1. gas-phase oxidative addition of H2 to CoH(PF3)3 to form CoH3(PF3)3: transition-state theory with Eckart tunneling on PBE0-D3(BJ)//ωB97X-D3(BJ) (remark: the same calculation in ωB97M-V missed its lab check on rates; in ωB97M-V at 300 °C it's limited by collisions, so only an upper bound; overstated, as the saddle lies below the reactants; may be far slower at low pressure) log₁₀ of the second-order rate constant (cm³ molecule⁻¹ s⁻¹) in the infinite-pressure limit at 100 °C -8.8, log₁₀ of the second-order rate constant (cm³ molecule⁻¹ s⁻¹) in the infinite-pressure limit at 200 °C -8.8, log₁₀ of the second-order rate constant (cm³ molecule⁻¹ s⁻¹) in the infinite-pressure limit at 300 °C -8.7, log₁₀ of the second-order rate constant (cm³ molecule⁻¹ s⁻¹) in the infinite-pressure limit at 400 °C -8.7
2. the gas-phase oxidative addition Ru(Me-amd)2(CO) + CH3CH2I → Ru(Me-amd)2(C2H5)I(CO), Me-amd: N,N'-dimethylacetamidinate: transition-state theory with Eckart tunneling on ωB97M-V//ωB97X-D3(BJ) (remark: this method missed its lab check on rates; may be far slower at low pressure; backside and radical paths weren't searched) log₁₀ of the second-order rate constant (cm³ molecule⁻¹ s⁻¹) in the infinite-pressure limit at 100 °C -25.3, log₁₀ of the second-order rate constant (cm³ molecule⁻¹ s⁻¹) in the infinite-pressure limit at 200 °C -23.4, log₁₀ of the second-order rate constant (cm³ molecule⁻¹ s⁻¹) in the infinite-pressure limit at 300 °C -22.0, log₁₀ of the second-order rate constant (cm³ molecule⁻¹ s⁻¹) in the infinite-pressure limit at 400 °C -21.1
3. gas-phase ligand exchange Rh(hfac)(CO)2 + SiH2Cl2 → RhH(CO)2 + SiHCl2OC(CF3)(CHC(CF3)(O)), hfac: hexafluoroacetylacetonate: transition-state theory with Eckart tunneling on PW6B95-D3(BJ)//ωB97X-D3(BJ) (remark: not checked against measurements) log₁₀ of the second-order rate constant (cm³ molecule⁻¹ s⁻¹) in the infinite-pressure limit at 100 °C -27.2, log₁₀ of the second-order rate constant (cm³ molecule⁻¹ s⁻¹) in the infinite-pressure limit at 200 °C -24.8, log₁₀ of the second-order rate constant (cm³ molecule⁻¹ s⁻¹) in the infinite-pressure limit at 300 °C -23.2, log₁₀ of the second-order rate constant (cm³ molecule⁻¹ s⁻¹) in the infinite-pressure limit at 400 °C -22.1
4. gas-phase ligand exchange TiCpCl3 + Al(CH3)3 → Ti(CH3)Cl3 + Al(CH3)2Cp: transition-state theory with Eckart tunneling on ωB97M-V//ωB97X-D3(BJ) (remark: not checked against measurements; a lower saddle may exist) log₁₀ of the second-order rate constant (cm³ molecule⁻¹ s⁻¹) in the infinite-pressure limit at 100 °C -39.9, log₁₀ of the second-order rate constant (cm³ molecule⁻¹ s⁻¹) in the infinite-pressure limit at 200 °C -35.0, log₁₀ of the second-order rate constant (cm³ molecule⁻¹ s⁻¹) in the infinite-pressure limit at 300 °C -31.7, log₁₀ of the second-order rate constant (cm³ molecule⁻¹ s⁻¹) in the infinite-pressure limit at 400 °C -29.4
5. homogeneous gas-phase protolytic reaction between MoO2Br2 and CH3CH2OH producing MoO2(CH3CH2O)Br and HBr: transition-state theory with Eckart tunneling on ωB97M-V//ωB97X-D3(BJ) (remark: this method missed its lab check on rates) log₁₀ of the second-order rate constant (cm³ molecule⁻¹ s⁻¹) in the infinite-pressure limit at 100 °C -19.0, log₁₀ of the second-order rate constant (cm³ molecule⁻¹ s⁻¹) in the infinite-pressure limit at 200 °C -18.2, log₁₀ of the second-order rate constant (cm³ molecule⁻¹ s⁻¹) in the infinite-pressure limit at 300 °C -17.6, log₁₀ of the second-order rate constant (cm³ molecule⁻¹ s⁻¹) in the infinite-pressure limit at 400 °C -17.2
6. gas-phase protolysis of SiI2(CH3)(N(CH3)2) by HI to SiI3N(CH3)2 + CH4: transition-state theory with Eckart tunneling on r2SCAN-D4//ωB97X-D3(BJ) (remark: the same calculation in ωB97M-V missed its lab check on rates) log₁₀ of the second-order rate constant (cm³ molecule⁻¹ s⁻¹) in the infinite-pressure limit at 100 °C -39.2, log₁₀ of the second-order rate constant (cm³ molecule⁻¹ s⁻¹) in the infinite-pressure limit at 200 °C -33.9, log₁₀ of the second-order rate constant (cm³ molecule⁻¹ s⁻¹) in the infinite-pressure limit at 300 °C -30.4, log₁₀ of the second-order rate constant (cm³ molecule⁻¹ s⁻¹) in the infinite-pressure limit at 400 °C -28.0
7. homogeneous gas-phase protolytic reaction between Pt(CH3)(NH2)(CO)2 and NH3 producing Pt(NH2)2(CO)2 and CH4: transition-state theory with Eckart tunneling on PW6B95-D3(BJ)//ωB97X-D3(BJ) (remark: the same calculation in ωB97M-V missed its lab check on rates) log₁₀ of the second-order rate constant (cm³ molecule⁻¹ s⁻¹) in the infinite-pressure limit at 100 °C -42.5, log₁₀ of the second-order rate constant (cm³ molecule⁻¹ s⁻¹) in the infinite-pressure limit at 200 °C -36.5, log₁₀ of the second-order rate constant (cm³ molecule⁻¹ s⁻¹) in the infinite-pressure limit at 300 °C -32.5, log₁₀ of the second-order rate constant (cm³ molecule⁻¹ s⁻¹) in the infinite-pressure limit at 400 °C -29.6
8. the gas-phase protolysis MoO2(OH)Br + H2O → MoO2(OH)2 + HBr: transition-state theory with Eckart tunneling on PW6B95-D3(BJ)//ωB97X-D3(BJ) (remark: the same calculation in ωB97M-V missed its lab check on rates) log₁₀ of the second-order rate constant (cm³ molecule⁻¹ s⁻¹) in the infinite-pressure limit at 100 °C -21.1, log₁₀ of the second-order rate constant (cm³ molecule⁻¹ s⁻¹) in the infinite-pressure limit at 200 °C -19.5, log₁₀ of the second-order rate constant (cm³ molecule⁻¹ s⁻¹) in the infinite-pressure limit at 300 °C -18.5, log₁₀ of the second-order rate constant (cm³ molecule⁻¹ s⁻¹) in the infinite-pressure limit at 400 °C -17.7
9. the gas-phase ligand exchange SiHCl3 + GeH4 → SiH2Cl2 + GeH3Cl: transition-state theory with Eckart tunneling on r2SCAN-D4//ωB97X-D3(BJ) (remark: not checked against measurements) log₁₀ of the second-order rate constant (cm³ molecule⁻¹ s⁻¹) in the infinite-pressure limit at 100 °C -39.7, log₁₀ of the second-order rate constant (cm³ molecule⁻¹ s⁻¹) in the infinite-pressure limit at 200 °C -34.0, log₁₀ of the second-order rate constant (cm³ molecule⁻¹ s⁻¹) in the infinite-pressure limit at 300 °C -30.3, log₁₀ of the second-order rate constant (cm³ molecule⁻¹ s⁻¹) in the infinite-pressure limit at 400 °C -27.7
10. homogeneous gas-phase protolytic reaction between Rh(CH3O)2F4 and CH3OH producing Rh(CH3O)3F3 and HF: transition-state theory with Eckart tunneling on PBE0-D3(BJ)//ωB97X-D3(BJ) (remark: the same calculation in ωB97M-V missed its lab check on rates) log₁₀ of the second-order rate constant (cm³ molecule⁻¹ s⁻¹) in the infinite-pressure limit at 100 °C -19.0, log₁₀ of the second-order rate constant (cm³ molecule⁻¹ s⁻¹) in the infinite-pressure limit at 200 °C -17.8, log₁₀ of the second-order rate constant (cm³ molecule⁻¹ s⁻¹) in the infinite-pressure limit at 300 °C -17.1, log₁₀ of the second-order rate constant (cm³ molecule⁻¹ s⁻¹) in the infinite-pressure limit at 400 °C -16.5
11. gas-phase ligand exchange PtH(CH3)(1,5-cyclooctadiene) + BH3 → PtH2(1,5-cyclooctadiene) + BH2CH3, cod: 1,5-cyclooctadiene: transition-state theory with Eckart tunneling on PBE0-D3(BJ)//ωB97X-D3(BJ) (remark: not checked against measurements; overstated, as the saddle lies below the reactants) log₁₀ of the second-order rate constant (cm³ molecule⁻¹ s⁻¹) in the infinite-pressure limit at 100 °C -10.7, log₁₀ of the second-order rate constant (cm³ molecule⁻¹ s⁻¹) in the infinite-pressure limit at 200 °C -11.4, log₁₀ of the second-order rate constant (cm³ molecule⁻¹ s⁻¹) in the infinite-pressure limit at 300 °C -11.8, log₁₀ of the second-order rate constant (cm³ molecule⁻¹ s⁻¹) in the infinite-pressure limit at 400 °C -12.0
12. gas-phase insertion SiH(N(CH3)2)3 + SiF2 → CH3N(CH3)Si(N(CH3)2)(SiHF2)N(CH3)CH3: transition-state theory with Eckart tunneling on PBE0-D3(BJ)//ωB97X-D3(BJ) (remark: the same calculation in ωB97M-V missed its lab check on rates; may be far slower at low pressure) log₁₀ of the second-order rate constant (cm³ molecule⁻¹ s⁻¹) in the infinite-pressure limit at 100 °C -22.6, log₁₀ of the second-order rate constant (cm³ molecule⁻¹ s⁻¹) in the infinite-pressure limit at 200 °C -21.0, log₁₀ of the second-order rate constant (cm³ molecule⁻¹ s⁻¹) in the infinite-pressure limit at 300 °C -19.9, log₁₀ of the second-order rate constant (cm³ molecule⁻¹ s⁻¹) in the infinite-pressure limit at 400 °C -19.1